Computed values

DFT-PBE predicts that Sc2In2AlGaN6 (Pmm2) (1 + 1 superlattice) has a density of 6.118 g/cm³, a mean distance to the nearest neighbour of 2.163 Å, a lattice constant a of 3.153 Å, a lattice constant b of 4.565 Å, a lattice constant c of 9.434 Å and a mean distance from Al to its 6 nearest neighbours of 2.168 Å.

DFT-PBE gives Sc2TaNbO8 (Pmmm, no. 47) (1 + 1 superlattice) a formation energy of -3.1 eV per atom.

DFT-PBEsol gives Ga6P5As (Cm, no. 8) a computed band gap of 1.4 eV.

hybrid DFT (HSE06) gives a nanosheet of platinum diselenide (PtSe2) (two layers, turned 180°, Se over a deeper Se) (remark: doubtful) an ionization energy of 5.4 eV.

DFT-PBE gives NiAuMg2 (P4/mmm, no. 123) a formation energy of -0.4 eV per atom.

PBE+D3(BJ) gives a nanosheet of InGaS2 (two layers, turned 180°, S over a hollow) a binding energy of the two layers of 0.285 J/m².

In experiments on WN (δ, WC-type, P-6m2), the formation enthalpy is -24.5 kJ/mol (298 K). DFT (r2SCAN) predicts that tungsten mononitride (WN) (P6_3/mmc, no. 194) has a formation energy of -0.3 eV per atom.

DFT-PBEsol predicts that Sc2TaNbAuAg (Cm, no. 8) (1 + 1 superlattice) (remark: doubtful: it includes the strain energy of another functional's geometry) has a formation energy of -0.1 eV per atom.

PET-MAD-S 1.6 (machine-learned potential) gives Mg4S2SeTe (Pm, no. 6) an elastic Debye temperature of 271.5 K.

PBE+D3(BJ) gives a nanosheet of indium monosulfide (InS) (two layers, turned 180°, S over In) a lattice constant a of 3.863 Å, a mean distance to the nearest neighbour of 2.529 Å, a height between the outermost atoms of 13.29 Å and a spacing of the two layers' centres of 8.107 Å.

PET-OMat-S (machine-learned potential) gives HfTiC2 (C2/m) a formation energy of -0.9 eV per atom.

PW91 predicts that ZrTiSi2 (Pmn2_1, no. 31) has a density of states within about 0.4 eV of the Fermi level of 0.388 states/eV per atom.